Simulation summary

Q: What does DFT (PBE) give for ordered CaHf0.25Zr0.75S3 (#6) (remark: doubtful: it includes the strain energy of another functional's geometry)?
A: The enthalpy of mixing ΔH_mix from the Pnma end members CaZrS3 and CaHfS3 is 0.018 meV/atom.